When LaHfNbO₆ in P3̄1c, No. 163 (under biaxial strain of +1% in the (0001) plane) is calculated with r²SCAN+D3(BJ)-ATM, the lowest ω_opt(Γ) (< 0 if imaginary) is 66.74 cm⁻¹, the ⟨ε∞⟩ is 4.338, the zero-frequency electronic refractive index (directional average) is 2.083 and the optical birefringence (extraordinary minus ordinary) is -0.198.

We ran r²SCAN+SOC on AgAl₃As₂Se₂ in P4̄m2, No. 115 and found that its formation energy from the elements is -0.67 eV per atom.